First-principles data

Task: estimate the r2SCAN+rVV10 result for rhombohedral Cr$_{3}$CaRbCs$_{3}$Br$_{6}$Cl$_{6}$ [R$\bar{3}$, #148].
Answer: volume 28.7 Å³/atom

Task: estimate the r2SCAN result for orthorhombic GaZrSi$_{2}$ [Cmcm, #63].
Answer: net magnetic moment 0.00 μB/atom